Calculated properties

- Lu15ScO24 [C2]: HSE06 hybrid DFT calculated minimum direct band gap 5.42 eV, calculated band gap in the presence of spin-orbit coupling 5.39 eV, calculated SOC-corrected minimum direct gap 5.39 eV
- SrCa4Ir [Immm, No. 71]: r2SCAN meta-GGA E_form -0.2 eV/atom
- BiZnCoO5 [P21/c, No. 14]: r2SCAN+U average volume per atom 14 Å³ per atom
- Ag2MnGeSe4 [Pmn21]: r2SCAN+rVV10 shear modulus 12.5 GPa, Young's modulus (Y) 34.7 GPa, Poisson's ratio 0.39, ρ 5.48 g/cc, modulus of hydrostatic compression 50.3 GPa, universal anisotropic index 0.43
- C14H28CdN2O12S2 [P-1, No. 2]: r2SCAN+rVV10 average volume per atom 9 Å³ per atom
- V3RhIr2 [P4/mmm, No. 123]: r2SCAN meta-GGA Bader partial charge averaged over V sites 1.16 e, Bader partial charge averaged over Rh sites -1.05 e, Bader partial charge averaged over Ir sites -1.22 e
- CaRh12B6 [R-3m, No. 166]: r2SCAN meta-GGA imaginary part of the dielectric constant due to interband transitions at 3 eV 14, imaginary part of the dielectric constant due to interband transitions at 5 eV 8.1
- Ca8Pt2Ga [C2/m, No. 12]: r2SCAN meta-GGA (remark: elastically unstable) ρ 3.91 g/cc
- VW2Mn5B2 [P4/mbm, No. 127]: r2SCAN meta-GGA principal component of the electric field gradient at the boron site -0.36 ×10²¹ V/m², EFG asymmetry parameter η at the B site 0.42, magnitude of the B quadrupole coupling constant 0.352 MHz, highest-frequency B NQR line 0.181 MHz
- RbHg2F8 [P-1, No. 2]: HSE06 hybrid DFT calculated band gap 0.0 eV
- PdGeSe3 [C2/m, No. 12]: r2SCAN+rVV10 bulk modulus K 27 GPa
- HfPd9Cu2 [P4/mmm, No. 123]: r2SCAN meta-GGA real dielectric function ε_1(633 nm) -5.7, imaginary part of the dielectric function at 633 nm 19
- Pd3Cu2Au6 [P-1, No. 2]: r2SCAN meta-GGA worst-axis ρ_0λ 14.8 ×10⁻¹⁶ Ω m²
- Li2PbSnCl8 [P-1, No. 2]: r2SCAN+rVV10 shifted to the HSE06 gap n(0) 1.85, electronic part of the relative permittivity (ε_el) 3.44, index of refraction n for 589 nm light 1.90, zero-frequency electronic birefringence Δn(0) 0.077, optical anisotropy Δn (589 nm) 0.087, V_d 25
- CdScF5 [C2/c, No. 15]: r2SCAN meta-GGA principal component of the electric field gradient at the cadmium site -9.98 ×10²¹ V/m², EFG asymmetry parameter η at the Cd site 0.27, principal component of the electric field gradient at the scandium site 3.55 ×10²¹ V/m², EFG asymmetry parameter η at the Sc site 0.49, magnitude of the Sc quadrupole coupling constant 18.9 MHz, highest-frequency Sc NQR line 3.95 MHz
- K6U5O15(AsO4)2 [P21/c, No. 14]: r2SCAN meta-GGA number of 3p electrons per potassium atom in filled states 6.0, centroid of the occupied K 3p PDOS (E_VBM = 0) -11.60 eV, number of 6d electrons per uranium atom in filled states 1.7, centroid of the occupied U 6d PDOS (E_VBM = 0) -3.41 eV, number of 5f electrons per uranium atom in filled states 2.5, centroid of the occupied U 5f PDOS (E_VBM = 0) -2.00 eV